DFT results

Within DFT-HSE06, interstitial Ta in ScAl7N8 (Cm) (an ordered alloy) (remark: a lower state may be missing; this method missed its lab check) is found to have a highest stable charge state of 5 e and a minimum stable charge state of -2 e. Within DD-RSH-CAM, germanium-site oxygen (O$_{Ge}$) in ordered Ge$_{0.25}$Si$_{0.75}$ (P$\bar{4}$m2, tetragonal) (atomically ordered alloy) (remark: this method missed its lab check) is found to have a highest stable charge state of 0.00 e and a minimum stable charge state of -1 e. Hydrogen at an interstitial site (H$_{i}$) in diamond (C) was studied in DD-RSH-CAM (remark: not checked against measurements), where its highest stable charge state equals 1 e and its minimum stable charge state equals -1 e. Tungsten-site aluminum (Al$_{W}$) in 2H-WSe$_{2}$ was studied in r²SCAN+rVV10 with HSE06 band edges (remark: this method missed its lab check), where its highest stable charge state equals 0.00 e. Within DFT-HSE06, arsenic-site tellurium (Te$_{As}$) in GaAs (remark: this method missed its lab check) is found to have a highest stable charge state of 1 e and a minimum stable charge state of 0.00 e. Oxygen-site fluorine (F$_{O}$) in alpha-quartz GeO$_{2}$ was studied in DD-RSH-CAM (remark: this method missed its lab check), where its highest stable charge state equals 1 e and its minimum stable charge state equals -1 e. Arsenic at an interstitial site (As$_{i}$) in B$_{4}$C (Cm, monoclinic) was studied in r²SCAN with HSE06 band edges (remark: a lower state may be missing; a charge may not be stable; a further charge may be stable; the guest may have taken a host atom's site), where its highest stable charge state equals 3 e. Within DD-RSH-CAM, sodium at an interstitial site (Na$_{i}$) in 3R-InSe (remark: a lower state may be missing; this method missed its lab check) is found to have a highest stable charge state of 1 e and a minimum stable charge state of 0.00 e.